Calculated properties

With rev-vdW-DF2, we obtain for NbBr5 adsorbed on the Si-terminated NbSi2(10-12) surface (remark: this method missed its lab check; some starts fell apart, so it may be short-lived) an adsorption energy E_ads (negative = bound) of -2.90 eV and a formation energy w.r.t. Nb(s) + HBr(g) + H2(g) of -6.55 eV.
With RPBE//rev-vdW-DF2, we obtain for CpH adsorbed on Rh(111) precovered with 7.9 CO per nm² (1.01 nm² surface supercell) (remark: the same calculation in rev-vdW-DF2 missed its lab check on clean surfaces) an adsorption energy E_ads (negative = bound) of 0.45 eV and an adsorption energy relative to that on the clean surface (positive = destabilized) of 1.25 eV.
Calculations on Mo(NtBu)2(NMe2)2 adsorbed on amorphous SiO2 with 2.1 OSiMe3 and 2.1 OH per nm² (undissociated, 0.69 molecules/nm²) with HSE06-D3//r2SCAN+rVV10 (remark: not checked against measurements; one small patch, and a learned potential made the glass; the surface is metastable, as it has a lower form) yield an adsorption energy (negative if bound) of -1.03 eV.
Calculations on NbF5 adsorbed on hydroxylated α-Al2O3(0001), with 15.3 bridging OH per nm² (coverage 0.73 per nm², intact) with rev-vdW-DF2//r2SCAN+rVV10 (remark: not checked against measurements; counts from the monomer, though the vapour can be largely dimers; a bond of the surface opens) yield an adsorption energy (negative if bound) of -1.57 eV.